Crystal; Space group; System; Theory; Remark; Result
the aqueous cleavage of the Si-C bond of Si(OH)3-CH3 (a cluster model of a low-k organosilicate) by HF2⁻; -; 4 further explicit waters, etchant at 1 mol/L, associative path; ωB97M-V/SMD//B3LYP-D4; this method missed its lab check; "ΔE‡_elec(gas) contribution to ΔG‡ (25 °C) 32.5 kJ/mol; solvation contribution to the Gibbs free energy of activation (implicit solvent, 25 °C) 56.5 kJ/mol; zero-point component ΔE_ZPE of the Gibbs activation energy at 25 °C 8.5 kJ/mol; thermal enthalpy correction to ΔG‡ (excluding ZPE) at 25 °C -3.0 kJ/mol; entropic barrier −TΔS‡ at 25 °C 58.5 kJ/mol"
the gas-phase dissociation VH(NHMe)3 → V(NHMe)3 + H; -; -; B2GP-PLYP-D3(BJ)//ωB97X-D3(BJ); not checked against measurements; bond cleavage energy at 0 K 2.58 eV
*CH₃CH₂OH → *CH₃CHOH + *H on C₂H₅*-precovered Ru(0001), 4.9 C₂H₅* nm⁻²; -; in-plane cell area 1.02 nm²; r2SCAN+rVV10//rev-vdW-DF2; "the same calculation in rev-vdW-DF2 missed its lab check on clean surfaces' barriers; the layer has a lower arrangement that the search missed; the barrier may be too high, as the path starts above the reactants' lowest state; the search may have missed a lower arrangement of the layer"; "transition-state energy relative to the adsorbed reactant 1.13 eV; reverse reaction barrier with respect to separately adsorbed products 0.98 eV; transition-state energy referenced to the vapor-phase reactant 0.33 eV; ΔΔE_TS (covered − clean, each vs. gas phase) 0.72 eV"
hexagonal GaN; -; substitutional P on the N site paired with substitutional B on the Ga site, charge +1, spin 1/2, about Cs symmetry, nucleus: B with 3 N at 1.57 to 1.58 Å and 1 P at 2.15 Å, part of the defect, 2.15 Å from the atom with the most spin; DD-PBE0 on HSE06 geometries; this charge is never the stable one; "¹¹B Fermi contact term A_iso -19.9 MHz; A_dip(¹¹B) (A∥ = A_iso + 2A_dip) 4.41 MHz; nuclear quadrupole coupling constant of ¹¹B 2.09 MHz; local spin population from Voronoi analysis 0.055 electrons"
HF-mediated scission of the Si–O bond of Si(C₆H₅)(OH)₂-OSiH₃, a cluster model of a low-κ film or a silane monolayer, in water; -; extra explicit waters: 3, etchant: 1 M, mechanism: associative; ωB97M-V/C-PCM//B3LYP-D4; "this method missed its lab check; in ωB97M-V/SMD it lies below a neighboring minimum, so is no barrier from that side"; free energy of the hydrogen-transfer transition state TS2 with respect to the isolated reactants at 25 °C 43.2 kJ/mol
the reactant complex of the gas-phase ligand exchange IrH2F4 + AlH3 → IrH3F3 + AlH2F; -; doublet; PW6B95-D3(BJ)//ωB97X-D3(BJ); "not checked against measurements; a species has a lower, rearranged form; strong spin-orbit coupling is left out"; enthalpy change from the free reactants at 298 K -202.5 kJ/mol
W(110) with half a monolayer of O adsorbed at three-fold hollows in a (2×1) pattern; -; "C atom (in C3H9Si; bonded to 3 H and Si; one of 3 alike) of reacted SiMe3Cl (split into C3H9Si (on O) and Cl (on W)), adsorbate coverage of 0.88 per nm²"; PBEsol ΔSCF on r2SCAN+rVV10 geometries; "its lab check passed, but had no case like this; other products may be lower"; binding energy of the C 1s photoemission line (zero at the Fermi level, calibrated using one measured line) 284.13 eV
Ta2N; P-31m; Ga migration by the vacancy mechanism, on Ta's site, paired with a vacancy of Ta; PBEsol on r2SCAN geometries; not checked against measurements; solute–vacancy binding energy (positive = attractive) 0.56 eV
near-interfacial interstitial C in a stack of nitrided SiO₂ on the polar faces of 4H-SiC; -; 0.6 Å into the amorphous SiO2 from interface 2, the C face, (000-1), of 4H-SiC against nitrided SiO2, bonded to 1 C + 1 O at charge +2, bonded to 1 C + 1 O + 1 Si at charge -2; DFT-HSE06; "one site in one model; includes a wider rearrangement of the stack; the defect moves or rebonds away from this site; this method missed its lab check"; "defect effective U parameter centered on charge state 0 3.20 eV; defect effective U parameter centered on charge state -1 1.07 eV"
TaO(OH)₂–OTaO(OH)₂ + H2O (aqueous Ta–O cleavage, Ta₂O₅ cluster model); -; hydrolysis pathway, in pure water, 4 extra water molecules treated explicitly; ωB97M-V/C-PCM//B3LYP-D4; "this method missed its lab check; includes the metal's uptake of water; the metal may hold too few waters; forms with a further bridge, which can be much lower, were left out"; "free energy of the pre-reaction complex with respect to the isolated reactants at 25 °C -158.9 kJ/mol; Gibbs free energy of activation for Ta–O bond cleavage at 25 °C relative to the separated reactants -74.9 kJ/mol; Gibbs free energy of the product complex relative to the separated reactants at 25 °C -107.1 kJ/mol"
interstitial C at the Si-terminated CoSi₂(111)/Si-terminated 3C-SiC(111) coincidence interface; -; solute coverage 1 atom per 1.10 nm², 9:13 coincidence cell, 13.9° rotation, SiC strained 1.5% and 1.5%; DFT-r2SCAN; "not checked against measurements; an idealized interface, with no sites tried inside the SiC; it's nearly two separate defects in one place; on the faces it's nearly two separate defects; includes a transfer of charge that parted faces wouldn't have"; free-surface segregation energy from its most stable form, which pushes one Co off its site into an interstice, in bulk CoSi2 (negative if bound) (solute on the SiC fracture surface) -1.67 eV
aniline adsorbed on bare β-Si3N4(10-10); -; undissociated, 0.76 molecules/nm²; HSE06-D3//r2SCAN+rVV10; "not checked against measurements; at best metastable, as a reacted form is lower in r2SCAN+rVV10; a bond of the surface opens"; adsorption energy, defined as E(adsorbate/surface) − E(surface) − E(free adsorbate) -2.73 eV
a shorted capacitor of polar (Pca21) HfO2 (001) between W(110) electrodes; -; 8 cation planes thick, bcc W strained to fit the film, abrupt single-domain model, polarization counted from cubic fluorite, with 1/2 H added for each outermost cation at its top interface, polarized away from the top interface, planes counted from the interface that the polarization points away from; r2SCAN+rVV10; not checked against measurements; "average atoms-in-molecules (AIM) charge per cation in cation layer 7 2.65 e; average atoms-in-molecules (AIM) charge per cation in cation layer 8 2.29 e"
NbAs; I4₁md, #109; freestanding 4.12-nm-thick (001)-oriented thin film, asymmetrically terminated, 28 atomic layers with Nb topmost, temperature 300 K, transport axis: in-plane <100> with the larger conductance, atomic-sphere-projected; DFT-r2SCAN; "magnetic here, unlike the bulk, perhaps spuriously; very sensitive to the Fermi level"; "proportion of the total ballistic conductance G_bal in atomic plane 13 from the top (a plane of niobium) 2.5 %; proportion of the total ballistic conductance G_bal in atomic plane 14 from the top (a plane of arsenic) 0.5 %; proportion of the total ballistic conductance G_bal in atomic plane 15 from the top (a plane of niobium) 3.4 %; proportion of the total ballistic conductance G_bal in atomic plane 16 from the top (a plane of arsenic) 0.4 %; proportion of the total ballistic conductance G_bal in atomic plane 17 from the top (a plane of niobium) 2.5 %; proportion of the total ballistic conductance G_bal in atomic plane 18 from the top (a plane of arsenic) 0.5 %"
Rh(100) surface under thermal ALD of Rh with Rh(CH₂CHCH₂)(CO)₂, O₂ and H₂ supplied in turn; -; doses: 10 Pa for 2 s then 100 Pa for 10 s then 100 Pa for 10 s, with 5 s purges; a mean-field microkinetic model on rev-vdW-DF2 (worse than guessing on published processes); "this model missed its lab check; the model has no sink for the precursor's carbon, so any that stays limits growth; saturation is unsure, as dense layers rebuild the surface; self-limited growth"; "net Rh deposition per ALD cycle at 100 °C 3.1 atoms/nm²; net Rh deposition per ALD cycle at 200 °C 4.4 atoms/nm²; net Rh deposition per ALD cycle at 300 °C 4.4 atoms/nm²; net Rh deposition per ALD cycle at 400 °C 4.4 atoms/nm²"
bare Si(111) reconstructed 2×2 with adatoms and rest atoms; -; "surface Si atom (bonded to H and 3 Si; 1.1 Å below the adsorbate-free surface's top heavy atom) beside reacted HBr (split into Br (on Si) and H (on Si)), adsorbate coverage of 0.65 per nm²"; r2SCAN on r2SCAN+rVV10 geometries; "the real surface's full reconstruction is left out; other products may be lower"; "Q_Bader of Si (ground state) 0.68 e; q_Bader(Si) with the core hole (hole charge included) -0.81 e"
perovskite SrHfO3 with 1 Bi for Sr and 1 Li for Sr in 8 formula units; -; lowest arrangement found, stress-free, space group Pm, pseudocubic axes a ≤ b ≤ c; DFT-PBEsol; the same calculation in PBEsol on the r2SCAN+rVV10 structure missed its lab check; "a-axis high-frequency permittivity ε_∞ 4.61; optical dielectric constant along the b axis 4.56; ε^∞_cc 4.59"
baddeleyite (ZrO₂); -; substitutional Sn on the Zr site, total spin moment of 0 μB in the 0 charge state and 1 μB in the -1 charge state; DD-r2SCAN; "one charge is never the lowest (negative U); from an extrapolated curve; such barriers missed their lab check, and real ones can be far lower"; "classical barrier for electron capture at charge state 0 (configuration-coordinate diagram) 0.00 eV; non-radiative electron-capture barrier by Marcus theory, starting from charge state 0 0.02 eV"
monoclinic HfO2; P21/c; La on Hf's site next to Nb on Hf's site, in its lowest form at each charge; DFT-HSE06; not checked against measurements; "minimum principal component of the elastic dipole tensor for q = 0 (positive = expansive) 9.8 eV; intermediate principal elastic dipole component, charge 0 (sign convention: positive = expansive) 14.2 eV; elastic dipole tensor, max. principal value (q = 0, > 0 for expansion) 19.6 eV"
amorphous indium gallium oxide with an atomic In:Ga ratio of 1:5; -; "O atom (neighbours Ga at 1.85 Å (which has 4 O), Ga at 1.90 Å (4 O), Ga at 1.92 Å (5 O); 3.09 Å from the defect) at an O vacancy holding one H (charge -1; as H on metal; the missing O was bonded to 3 Ga; nearest metals Ga at 1.8 Å, Ga at 1.8 Å, Ga at 2.6 Å, Ga at 3.4 Å and Ga at 3.5 Å)"; HSE06 ΔSCF on r2SCAN geometries; "not checked against measurements; a learned potential made the glass; metals trap two of the electrons, and in HSE06 such forms are almost never as stable as charge +1; includes a lasting rearrangement of the glass; without the cell's charged background, about 0.2 eV higher per unit of positive charge"; ΔE_B(O 1s) with respect to the pristine-film O average -0.13 eV
a bilayer of MoSiGeN4 (N-Si-N-Mo-N-Ge-N from the bottom) on MoSiGeN4 (N-Ge-N-Mo-N-Si-N from the bottom) in AbBcBbA CbBaBbC stacking; -; sites lettered from the bottom, anions in capitals; optB86b-vdW; not checked against measurements; "VBM relative to the vacuum level above -5.877 eV; conduction band edge E_c relative to the vacuum level on the upper side -4.540 eV"
MgO; Fm-3m, #225; O monovacancy paired with substitutional Ti on the Mg site, charge -1, spin 3/2, about C4v symmetry, nucleus: O with 6 Mg at 2.09 to 2.13 Å, 4.5 Å from the atom with the most spin, mean of 4 alike; r2SCAN on HSE06 geometries; -; "oxygen-17 quadrupole coupling constant (QCC) 0.06 MHz; local spin population from Voronoi analysis -0.004 electrons"
amorphous Ga₂O₃ (a-Ga₂O₃); -; O atom (bonded to 3 Ga at 1.84 to 1.97 Å) (the lower in coupling of 2 such), defect-free quenched configuration #7; LAK on r2SCAN geometries; "such values missed their lab check; a learned potential made the glass"; ¹⁷O quadrupolar coupling constant C_Q 5.17 MHz
amorphous indium gallium oxide with an atomic In:Ga ratio of 1:1; -; O atom (bonded to 3 In and 1 Ga at 1.85 to 2.49 Å), defect-free quenched configuration #5; r2SCAN with semicore states; "such values missed their lab check; a learned potential made the glass"; ¹⁷O quadrupolar coupling constant C_Q 3.74 MHz
the reaction CH3OH* → CH2OH* + H* on Mo(110) precovered with 1.8 CH2CHCHCH2 per nm²; -; 1.12 nm² cell; harmonic transition-state theory on rev-vdW-DF2; "this method missed its lab check on clean surfaces' barriers; the layer has a lower arrangement that the search missed; any barrier to entering the layer is left out"; log₁₀ of the reaction probability per gas-surface collision at 300 °C, without blocking by the layer -3.6
H interstitial near the amorphous Al₂O₃/amorphous Si₃N₄ interface; -; 1.1 Å from interface 2 in a-Si₃N₄, bonded to 1 O for q = +1 and to 1 Al + 1 Si for q = -1; DFT-HSE06; "one site in one model; a metastable level; this method missed its lab check"; "E − E_V of amorphous Si₃N₄ for the vertical 0 → -1 transition 2.45 eV; Franck-Condon relaxation energy in charge state -1 after the vertical transition from 0 1.38 eV; E − E_V of amorphous Si₃N₄ for the vertical -1 → 0 transition -0.05 eV; Franck-Condon relaxation energy in charge state 0 after the vertical transition from -1 1.11 eV; mass-weighted structural difference between the equilibrium geometries in charge states 0 and -1 2.3 amu^½ Å"
H_i close to the Si(111)–Si₃N₄ boundary; -; amorphous Si₃N₄ layer, 1.3 Å away from interface 2, bonded to 1 nitrogen atom(s) when the charge is +1 and 1 when it is -1; DFT-HSE06; "one site in one model; its rebonding leaves an atom further out short of a bond; the H stays a proton, with its electrons on the stack's own atoms; this method missed its lab check; includes rebonding"; mass-weighted structural difference between the equilibrium geometries in charge states +1 and 0 4.9 amu^½ Å
an extra Mn atom in amorphous Si2N2O; -; charge 0, mean over cells' lowest sites; r2SCAN+rVV10 on r2SCAN geometries; "not checked against measurements; a learned potential made the glass; the guest binds to a flaw of the glass in some cells; the glass settled further in some cells"; "E_sol vs. bulk Mn 0.41 eV; solution energy referenced to the isolated Mn atom -3.04 eV"
(111) surface of TiN with a full NH overlayer where the next nitrogen layer would lie; -; Hf atom (bonded to 4 Br, and to 3 N of the surface) of intact adsorbed HfBr4, adsorbate coverage of 1.08 per nm²; RPBE ΔSCF on r2SCAN+rVV10 geometries; "its lab check passed, but had no case like this; an idealized termination; its calibration, in a metal, may not carry over; less sure for a transition metal in a compound"; binding energy of the Hf 4f7/2 photoemission line (zero at the Fermi level, calibrated using one measured line) 16.37 eV
HCOOH(ads) → CHOH(ads) + O(ads) on acetylacetonate-covered Ir(111) (3.1 ligands/nm²); -; 1.61 nm² cell, acac: acetylacetonate; rev-vdW-DF2; "this method missed its lab check on clean surfaces' barriers; the layer rearranges into a lower form than its reference; the layer has a lower arrangement that the search missed; counts from the reactant's rearranged layer; the top may be too high, as its layer is in a higher form than the reactant's; the search may have missed a lower arrangement of the layer"; "transition-state energy relative to the adsorbed reactant 1.77 eV; reverse reaction barrier with respect to separately adsorbed products 0.58 eV"
Mo₂C; Pbcn, #60; substitutional In on the Mo site; PBEsol on r2SCAN geometries; not checked against measurements; solution energy of In relative to bulk In and bulk Mo 2.80 eV
4H-SiC; P63mc; vanadium (V, which isn't a vacancy) on Si's site next to a vacancy of C, 4H polytype, charge -2, spin 1/2, on the hexagonal site of C and the quasi-cubic site of Si, about Cs symmetry, nucleus: V with 3 C at 2.12 to 2.26 Å and 3 Si at 2.49 to 2.59 Å, part of the defect and with the most spin; PBEsol on HSE06 geometries; not checked against measurements; C_Q(⁵¹V) 6.00 MHz